Simulation summary

## Si2S3O in C2, +3% biaxial strain in the (010) plane
PET-OMAD-S (machine-learned potential) results
atomic volume: 21.3 Å^3/atom

## PtCu2Al in P4/mmm
PBEsol results
ΔHf: -0.48 eV/atom

## β-Sn in I41/amd, +2.4% biaxial strain in the (100) plane, other dimensions held
HSEsol results
average DOS within approximately ±0.2 eV of the Fermi level: 0.440 states/eV per atom
avg. Fermi velocity vF: 13.74 10⁵ m/s

## MgPb2HgTe4 in Pm
BLYP results
hole effective mass (harmonic mean over directions): 0.207 m0